Calculated properties

HSE predicts that Tc_Si in 4H-silicon carbide in P6₃mc, hexagonal (4H polytype, charge +1, spin 1, on the quasi-cubic site of Si, about C3v symmetry, nucleus: Si with 4 C at 1.87 to 1.91 Å, 3.09 Å from the atom with the most spin, mean of 3 alike) (remark: the isotropic part lacks core polarization) has an isotropic part of the ²⁹Si hyperfine tensor of -22.4 MHz and a ²⁹Si anisotropic hyperfine parameter b (with A∥ = a + 2b) of -2.16 MHz.